Calculated properties

* free-standing (-111) slab of monoclinic (P21/c) ZrO₂ with 5 cation layers, 1 HCl adsorbed on each surface per 44 Å² cell: r2SCAN+rVV10 (remark: not checked against measurements) cation sublattice layer spacing L1–L2 (L1 at the surface, both faces averaged) 3.142 angstrom, cation sublattice layer spacing L2–L3 (L1 at the surface, both faces averaged) 3.162 angstrom
* slab model of the orthorhombic Pca21 HfO₂ (111) surface (free-standing, 5 cation layers), P along c, 1 F⁻ adsorbed on the P+ surface and 1 F substituting for O on the P− surface per 45 Å²: r2SCAN+rVV10 (remark: not checked against measurements) cation interlayer distance d_1,2, counted from the positive polar face 2.942 angstrom, cation interlayer distance d_2,3, counted from the positive polar face 2.936 angstrom, cation interlayer distance d_3,4, counted from the positive polar face 2.943 angstrom, cation interlayer distance d_4,5, counted from the positive polar face 2.927 angstrom